Calculated properties

molybdenite (moly disulfide) (#194), Nb-Cl pair (Nb_Mo–Cl_S), 2H polytype, at the measured lattice, charge 0, atom: Mo with 5 S at 2.39 to 2.40 Å and 1 Cl at 2.47 Å, 2.5 Å from the defect by r2SCAN ΔSCF (remark: such values missed their lab check, which had only other elements) -> binding-energy shift of the Mo 3d photoemission peak from its position in the defect-free material 0.10 eV, Mo 3d BE shift due to initial-state effects, relative to the perfect lattice 0.14 eV, screening contribution to the Mo 3d binding-energy shift with respect to the pristine crystal -0.04 eV